Calculated properties

We ran LDA on a neutral H interstitial in Ge5SiN8 (space group I-4) (28-atom cell) and found that its largest displacement magnitude among host-lattice atoms is 0.116 angstrom.
When a neutral Te interstitial in BiSbSeTe2 (space group P1) (30-atom cell) is calculated with PBE+D3(BJ), the largest displacement magnitude among host-lattice atoms is 1.677 angstrom.
When a neutral As self-interstitial (As_i) in ordered AsSbSe0.5Te2.5 (space group Cm, no. 8) (30 atoms/cell) is calculated with PBE, the largest displacement magnitude among host-lattice atoms is 1.346 angstrom.
We ran PBEsol on neutral interstitial H (H_i) in BiPd (space group P63/mmc, no. 194) (32 atoms/cell) and found that its largest displacement magnitude among host-lattice atoms is 0.172 angstrom.
We ran PBEsol on neutral interstitial F (F_i) in ordered Na0.5Li0.5AlSe2 (space group C2221, no. 20) (32 atoms/cell) and found that its largest displacement magnitude among host-lattice atoms is 0.967 angstrom.
When a neutral In self-interstitial (In_i) in ordered CuIn0.5Ga0.5O2 (space group P-3m1, no. 164) (32 atoms/cell) is calculated with PBEsol, the largest displacement magnitude among host-lattice atoms is 0.772 angstrom.
When neutral interstitial H (H_i) in GeSi2N4 (space group Imma, no. 74) (28 atoms/cell) is calculated with PBEsol, the largest displacement magnitude among host-lattice atoms is 0.228 angstrom.
We ran PBE on neutral interstitial H (H_i) in ordered Hf0.5Zr0.25Ti0.25O2 (space group I-4, no. 82) (24 atoms/cell) and found that its largest displacement magnitude among host-lattice atoms is 0.325 angstrom.
When a neutral Sn self-interstitial (Sn_i) in CsRbPb2Sn2O7 (space group P3, no. 143) (26 atoms/cell) is calculated with PBEsol, the largest displacement magnitude among host-lattice atoms is 2.934 angstrom.
When a neutral O vacancy (4-fold site) in BaPbO3 (space group Imma) (30-atom cell) is calculated with r2SCAN, the largest displacement magnitude among host-lattice atoms is 0.436 angstrom.
We ran PBE on a neutral vacant S site (Va_S) in pyrite CuS2 (24 atoms/cell) and found that its largest displacement magnitude among host-lattice atoms is 0.142 angstrom.
When a neutral Na interstitial in NaLaNi4Si2 (space group P-6m2) (32-atom cell) is calculated with r2SCAN, the largest displacement magnitude among host-lattice atoms is 0.439 angstrom.
We ran PBE+D3(BJ) on a neutral Nb self-interstitial (Nb_i) in WNbO4 (space group P-6m2, no. 187) (24 atoms/cell) and found that its largest displacement magnitude among host-lattice atoms is 0.143 angstrom.
We ran PBE+D3(BJ) on a neutral Ti self-interstitial (Ti_i) in α-TiCl3 (space group R-3, no. 148) (32 atoms/cell) and found that its largest displacement magnitude among host-lattice atoms is 0.298 angstrom.
We ran PBE on neutral interstitial H (H_i) in Ca3ZnCu2O6 (space group P2/m, no. 10) (24 atoms/cell) and found that its largest displacement magnitude among host-lattice atoms is 0.847 angstrom.
We ran PBEsol on a neutral Ge interstitial in Ge11Si3 (space group P1) (42-atom cell) and found that its largest displacement magnitude among host-lattice atoms is 0.213 angstrom.
When a neutral H self-interstitial (H_i) in NaOH (space group Pbcm, no. 57) (24 atoms/cell) is calculated with PBEsol, the largest displacement magnitude among host-lattice atoms is 1.384 angstrom.
When a neutral N interstitial in WTaN2 (space group P-6m2) (36-atom cell) is calculated with PBEsol, the largest displacement magnitude among host-lattice atoms is 0.673 angstrom.
We ran r2SCAN on a neutral H interstitial in rock-salt SnSb (space group Fm-3m) (32-atom cell) and found that its largest displacement magnitude among host-lattice atoms is 0.297 angstrom.
We ran r2SCAN on neutral interstitial Kr (Kr_i) in ordered Ta0.5Nb0.5P (space group Cm, no. 8) (36 atoms/cell) and found that its largest displacement magnitude among host-lattice atoms is 1.785 angstrom.
When a neutral Se self-interstitial (Se_i) in ordered ZrSnS3.5Se0.5 (space group Cm, no. 8) (24 atoms/cell) is calculated with r2SCAN, the largest displacement magnitude among host-lattice atoms is 1.679 angstrom.
We ran PBEsol on neutral interstitial C (C_i) in Al2Cu (space group P-3m1, no. 164) (27 atoms/cell) and found that its largest displacement magnitude among host-lattice atoms is 0.109 angstrom.
When a neutral vacant Si site (Va_Si) (site 3 of 5) in ordered Sn0.25Si1.25Ge0.5C (space group P3m1, no. 156) (36 atoms/cell) is calculated with PBE, the largest displacement magnitude among host-lattice atoms is 0.419 angstrom.
When a neutral O self-interstitial (O_i) in ordered Hf0.5Zr0.5SiO4 (space group I-4m2, no. 119) (36 atoms/cell) is calculated with PBE, the largest displacement magnitude among host-lattice atoms is 0.746 angstrom.